Computed values

- isolated S adatom on clean Ta-terminated θ-TaN(0001): r2SCAN+rVV10 (remark: this method missed its lab check on barriers; the slab's magnetism may be an artefact) minimum activation energy for surface diffusion by hopping 0.705 eV
- conversion of [NbOCl(OH)3(H2O)]⁻ to [NbOCl2(OH)2(H2O)]⁻ in water that consumes one Cl⁻ and one H⁺ and releases one H2O: ωB97M-V/C-PCM//B3LYP-D4 with no outer waters and a literature proton hydration energy (remark: not checked against measurements, and ωB97M-V/SMD's mean absolute error on binding constants is 8.1 log units) log K_eq at 25 °C 2.8
- bare W(110), tetrakis(ethylmethylamido)hafnium adsorbed on a full inhibitor layer of acetic acid (bound by AcOH → C2H3O2* + ½ H2; 7.4 per nm²), 1.48 nm² cell, gas at 10 Pa: transition-state theory on optB88-vdW//r2SCAN+rVV10 (remark: not checked against measurements; with estimated vibrations) log₁₀ of the equilibrium fractional surface coverage of the undissociated molecule at 250 °C, reactions excluded -8.9
- gaseous TiOCl, name: chlorooxotitanium: ωB97M-V//ωB97X-D3(BJ) energy of the relaxed cation relative to the cation at the neutral geometry -0.65 eV, ΔE for anion relaxation from the neutral equilibrium structure -0.11 eV
- α-cristobalite-type SiO2(101) with 4.9 CH3/nm² attached to surface silicon atoms, C atom (bonded to 3 H and Al; one of 2 alike) of intact adsorbed AlMe2Cl, adsorbed at a surface density of 0.61 × 10¹⁴ per cm²: r2SCAN ΔSCF on r2SCAN+rVV10 geometries (remark: not checked against measurements) C 1s core-level shift with respect to C bound to 3 H and Al in gaseous dimethylaluminum chloride -1.90 eV, initial-state part of the C 1s shift (relative to C bonded to 3 H and Al in gaseous AlMe2Cl) -1.05 eV, final-state (screening) part of the C 1s shift (relative to C bonded to 3 H and Al in gaseous AlMe2Cl) -0.85 eV
- gas-phase dissociative ionization e⁻ + InMe2(nPr) → InMe(nPr)⁺ + CH3 + 2 e⁻: r2SCAN-D4//ωB97X-D3(BJ) (remark: not checked against measurements) thermodynamic energy threshold E_thr at 0 K 8.12 eV
- fourth transition state in the aqueous cleavage of the Si-N bond of SiF2-NH in the ring SiF2NH(SiH2NH)2 (a cluster model of silicon nitride) by water, 3 further explicit waters, in pure water, associative path; at this point: Si-N breaks: B3LYP-D4/C-PCM Si–N(leaving group) distance 2.443 angstrom, imaginary frequency magnitude 155 cm-1
- Si–N bond-breaking reaction between H2SO4 and Si(OH)3-N(SiH3)2 (silicon nitride in the cluster approximation) under aqueous conditions, associative mechanism, 3 additional explicit waters, preformed etchant complex at 1 mol/L: r2SCAN-D4/SMD//B3LYP-D4 (remark: this method missed its lab check; ωB97M-V's Si-N barriers are far below those from measured etch rates) Gibbs free energy of activation ΔG‡ at 25 °C for the greatest climb from the reactants or any previously reached minimum 45.8 kJ mol⁻¹, log10 of the per-bond transition state theory rate in s⁻¹ at 25 °C with 1 M preformed etchant complex 4.8
- TiN(111) with a complete O monolayer at the would-be N positions and 1/3 ML of H bound to O, O atom (bonded to 3 Ti of the surface) of reacted O3 (split into O (on Ti) and O2 (on Ti)), adsorbed at a surface density of 1.08 × 10¹⁴ per cm²: PBEsol ΔSCF on r2SCAN+rVV10 geometries (remark: not checked against measurements; an idealized termination; other products may be lower) O 1s core-level shift (CLS) in binding energy from O bonded to O in the free O3 molecule, after addition of the adsorbate-free work function -7.52 eV
- Al2O3 on 4H-SiC(0001), Al atom (bonded to 4 O at 1.81 to 2.27 Å, 2 C at 2.12 to 2.33 Å and 1 Si at 2.49 Å; 2.3 Å from the defect's centre; 0.8 Å into the amorphous Al2O3 from the interface at the C face (000-1) of 4H-SiC) at a C dangling bond (backed by three Si) (charge -1; 0.9 Å into the 4H-SiC from the interface at the C face (000-1) of 4H-SiC) in a stack: HSE06 ΔSCF (remark: atoms' shifts narrowly missed their lab check; one small model of the interface; the frozen core made Al's shifts 12% off in test molecules) ΔBE (Al 2p, same atom, with defect minus without) -0.85 eV
- V_O in amorphous In-Ga-O (In:Ga = 1:1 at. ratio), mean over samples: r²SCAN (remark: a learned potential made the glass; not checked against measurements; the RPA puts such levels lower in energy) trap depth below E_C of the (+2/0) level, with the energetically preferred site taken for each charge -0.45 eV
- bare (01-12) facet of Cr2O3, reaction Cr* + TiCl4(g) → [1 Ti in Cr's place, with 1 Cl adsorbed]* + CrCl3(g) at a top Cr atom (originally bonded to 5 O), 1.32 nm² slab cell: r2SCAN+rVV10 (remark: not checked against measurements) conversion reaction energy 0.04 eV
- adsorbed N2O on Pt(111): detailed balance with unit sticking on rev-vdW-DF2 (remark: this method missed its lab check on binding energies) log10 of the thermal desorption rate constant k_des in s⁻¹ at 200 °C 13.1, log10 of the thermal desorption rate constant k_des in s⁻¹ at 300 °C 13.3, log10 of the thermal desorption rate constant k_des in s⁻¹ at 400 °C 13.5
- gaseous RuO2F2, name: difluorodioxoruthenium: ωB97X-D3(BJ) q_Hirshfeld(Ru) 0.96 e, partial charge per O atom (Hirshfeld) -0.23 e, partial charge per F atom (Hirshfeld) -0.25 e
- reaction TaBr5(g) + SiH3N(CH3)2(g) → Ta(N(CH3)2)Br4(g) + SiH3Br(g) (ligand exchange): ωB97M-V//ωB97X-D3(BJ) Eckart tunneling correction factor for the highest transition state at 100 °C 1, Eckart tunneling correction factor for the highest transition state at 200 °C 1, Eckart tunneling correction factor for the highest transition state at 300 °C 1, Eckart tunneling correction factor for the highest transition state at 400 °C 1
- gaseous Ga(SiH3)3, name: tris(silyl)gallium: CCSD(T)//ωB97X-D3(BJ) (remark: not checked against measurements) vertical ionization potential 9.13 eV, adiabatic ionization energy 8.29 eV, EA_vert 1.19 eV, electron affinity E(optimized neutral) − E(optimized anion) 1.46 eV, negative-ion vertical detachment energy 1.98 eV
- Si(110) slab with the remaining surface sites capped by H atoms, reaction AsH2* + H* → AsH* + H2(g) (elimination from an adsorbed fragment; the group's H leaves with the other site's H) at two bonded surface atoms (Si-AsH2 and Si-H), A_cell = 1.25 nm²: HSE06-D3(BJ)//r2SCAN+rVV10 (remark: not checked against measurements; a spin crossing wasn't calculated) activation energy 2.11 eV, overall ΔE‡ including the desorption step (greatest rise from any state to any that follows it) 2.11 eV
- hydroxylated monoclinic HfO2(-111), with 2.3 terminal OH and 2.3 bridging OH per nm², Cl atom (in Cl5Si2; bonded to Si; Cl-Si 2.04 Å; one of 2 alike) of reacted Si2Cl6 (split into Cl5Si2 (on Hf and O) and Cl (on Hf)), coverage 0.76 per nm²: PBEsol ΔSCF on r2SCAN+rVV10 geometries (remark: its lab check passed, but had no case like this; other products may be lower) Cl 2p3/2 XPS binding energy referred to the vacuum level of the surface before adsorption and calibrated to a single measured peak 204.58 eV
- α-PbO2-type TiO2 with 4 Ce substituted for Ti per 8 formula units, single quasirandom atomic arrangement, relaxed to σ_ij = 0: GGA-PBEsol (remark: the same calculation in r2SCAN+rVV10 missed its lab check; the rutile cell is partly reconstructed; the α-PbO2-type cell is probably only metastable; the α-PbO2-type cell is partly reconstructed; these methods wrongly put other TiO2 phases below rutile; the α-PbO2-type cell's phonons weren't tested) total energy with respect to the rutile phase -135.5 meV per formula unit
- iridium (111) substrate carrying an adsorbed layer of atomic fluorine, slab cell with a surface area of 1.03 nm²: RPBE//rev-vdW-DF2 integral formation energy per adsorbate at 13.6 nm⁻², referred to gaseous F2 -2.05 eV, integral formation energy per adsorbate at 15.5 nm⁻², referred to gaseous F2 -2.04 eV, integral formation energy per adsorbate at 17.4 nm⁻², referred to gaseous F2 -1.62 eV
- bare amorphous InGaZnO4, Zn atom (bonded to 2 C, and to O and Zn of the surface) of intact adsorbed ZnMe2, coverage 0.86 per nm²: HSE06 ΔSCF on r2SCAN+rVV10 geometries (remark: its lab check passed, but had no case like this; one small patch, and a learned potential made the glass; at best metastable, as a reacted form is lower) Zn 2p3/2 binding energy shift relative to the substrate peak 0.83 eV
- BaSnO3 with the perovskite structure, (001)-oriented film under +1% biaxial strain, space group P4/mmm, pseudocubic setting with a ≤ b: PBEsol on r2SCAN+rVV10 geometries (remark: not checked against measurements) mean Ba Born charge Z* parallel to a 2.77 e, average Z*_bb(Ba) 2.77 e, Born effective charge along c averaged over all Ba ions 2.78 e, mean Sn Born charge Z* parallel to a 4.47 e, average Z*_bb(Sn) 4.47 e, Born effective charge along c averaged over all Sn ions 4.43 e
- PH3 adsorbed on fluorinated bixbyite Y2O3(111), with 3.1 bridging F per nm², coverage 0.52 per nm², intact: r2SCAN+rVV10 surface distortion energy 0.04 eV, adsorbate distortion energy 0.02 eV, adsorbate-surface interaction energy E_int at the adsorbed geometry -0.64 eV, dispersion component of the adsorption energy from the nonlocal correlation functional -0.14 eV, change in zero-point energy upon adsorption 0.06 eV, highest adsorbate harmonic frequency 2455 cm-1
- gas-phase ligand exchange Rh(cod)Cp + AlH3 → RhH(cod) + AlH2Cp, cod: 1,5-cyclooctadiene: transition-state theory with Eckart tunneling on ωB97M-V//ωB97X-D3(BJ) (remark: not checked against measurements; in ωB97M-V at 300 °C it's limited by the products' separation, so only an upper bound; one step's saddle wasn't found in DFT) base-10 logarithm of the limiting high-pressure rate constant k_∞ in cm³ molecule⁻¹ s⁻¹ at 100 °C -24.6, base-10 logarithm of the limiting high-pressure rate constant k_∞ in cm³ molecule⁻¹ s⁻¹ at 200 °C -20.8, base-10 logarithm of the limiting high-pressure rate constant k_∞ in cm³ molecule⁻¹ s⁻¹ at 300 °C -18.4, base-10 logarithm of the limiting high-pressure rate constant k_∞ in cm³ molecule⁻¹ s⁻¹ at 400 °C -16.7